{"compound": "AlN (wurtzite), Ca content 8.33% and Zr content 8.33% of cation sites", "system": "(0001) epitaxial film, -1% biaxial strain, alloy modeled by one Al40Ca4Zr4N48 SQS", "method": "LDA", "remark": "not checked against measurements", "piezoelectrically stiffened longitudinal sound velocity along the c axis [km s⁻¹]": 9.49}
{"compound": "w-ZnO with 2.08% Hf and 2.08% compensating vacancies on the cation sublattice", "system": "fully relaxed, single Zn46HfO48 SQS", "method": "PBEsol", "remark": "not checked against measurements; the gap is narrow, which makes responses unsure", "piezoelectrically stiffened longitudinal sound velocity along the c axis [km s⁻¹]": 5.97}
{"compound": "AlN (wurtzite), Sc content 16.7% of cation sites", "system": "(0001) epitaxial film, +1% biaxial strain, alloy modeled by one Al40Sc8N48 SQS", "method": "LDA", "remark": "not checked against measurements", "piezoelectrically stiffened longitudinal sound velocity along the c axis [km s⁻¹]": 9.41}
{"compound": "AlN (wurtzite), B content 16.7% and Y content 16.7% of cation sites", "system": "fully relaxed, single Al32B8Y8N48 SQS", "method": "PBEsol", "piezoelectrically stiffened longitudinal sound velocity along the c axis [km s⁻¹]": 9.00}